Calculated properties

We ran r²SCAN on Am6MoO12 (space group R-3) and found that its mean Bader basin volume (Am) is 17.6 Å³, its mean Bader basin volume (Mo) is 9.2 Å³ and its mean Bader basin volume (O) is 13.5 Å³.
We ran r²SCAN on HfNbZn₆ (space group P4/mmm) and found that its mean Bader basin volume (Hf) is 14.7 Å³, its mean Bader basin volume (Nb) is 15.8 Å³ and its mean Bader basin volume (Zn) is 15.5 Å³.
We ran r²SCAN on Rb₂KCuF₆ (space group I4/m) and found that its mean Bader basin volume (Rb) is 26.0 Å³, its mean Bader basin volume (K) is 17.2 Å³, its mean Bader basin volume (Cu) is 6.9 Å³ and its mean Bader basin volume (F) is 15.3 Å³.
When LaCo₂Ga₃ (space group Cmcm) is calculated with r²SCAN, the mean Bader basin volume (La) is 22.6 Å³, the mean Bader basin volume (Co) is 14.2 Å³ and the mean Bader basin volume (Ga) is 16.7 Å³.